crystal	symmetry	theory	shear modulus G [GPa]	Young's modulus E [GPa]
rhombohedral KBiS₂	R3̄m, No. 166	r2SCAN+rVV10	27	67